Simulation summary

alpha-quartz silica, complex formed by a B substitutional on Si and a C substitutional on O (BSi–CO), charge +1, C1 symmetry, local vibrational mode: the 2nd highest of 4
functional: HSE06 at r2SCAN's lattice
remark: its lab check passed, but had no case like this
harmonic vibrational frequency: 1500 cm-1

diamond cubic Si in Fd-3m, C on Si's site next to interstitial H, charge +1, C3v symmetry, local vibrational mode: the 2nd highest of 4, a bend or wag of H across its bond to C, 2-fold degenerate
functional: HSE06 at r2SCAN's lattice
ω_harm (64-site cell): 874 cm-1